When FeTiF7 (space group I4122) is calculated with r2SCAN+U, the maximum magnetic moment on an individual atom is 4.09 μB, the net magnetization is 0.00 T and the lowest energy among non-FM spin configurations, referenced to FM is -37 meV per magnetic atom.

We ran r²SCAN on MnCN2 (space group P63/mmc) and found that its maximum magnetic moment on an individual atom is 4.18 μB, its net magnetization is 0.00 T and its lowest energy among non-FM spin configurations, referenced to FM is -87 meV per magnetic atom.